compound  symmetry  case  method  remark  result
rhombohedral TiSeS  No. 166  m/n superlattice, m = 4, n = 4  GFN1-xTB (tight binding)  -  DOS within ~0.4 eV of E_F 1.594 states/eV per atom
monoclinic Ba2CPNI2  No. 8  -  TASK  doubtful  m_e* 2.08 m_e
monoclinic KGdSeS  No. 10  -  LC-ωPBE  -  max. atomic spin moment m_s 6.991 μB
delafossite silver indium oxide  No. 166  -  HSE06 hybrid DFT  -  m_e* 0.32 m_e
Ca6SeTeS4  C2  -  HSE06 hybrid DFT  -  V/N 25 A^3/atom
tetragonal Ti2Fe2Ir2AlGa  No. 115  m/n superlattice, m = 1, n = 1  HSE06 hybrid DFT  -  V/N 13 A^3/atom
ZrSnS2TeSe  Cc  1 + 1 superlattice  rVV10  -  DOS within ~0.4 eV of E_F 0.241 states/eV per atom
rhombohedral KRbInCuCl6  No. 166  m/n superlattice, m = 2, n = 2  DFT-LDA  -  theoretical E_g 0.0 eV
orthorhombic Au4CuIn  No. 65  -  r2SCAN meta-GGA  -  theoretical E_g 0.0 eV
orthorhombic Ta5V5Ru2  No. 47  m/n superlattice, m = 1, n = 1  HISS  -  V/N 15 A^3/atom
monoclinic SiGeS2Se2  No. 12  m/n superlattice, m = 1, n = 1  SCAN+rVV10  -  m_e* 0.81 m_e
trigonal Ni2Sn3  No. 164  -  HISS  doubtful: it relaxed to a cell whose proportions differ from the given one's by over 8%  V/N 18 A^3/atom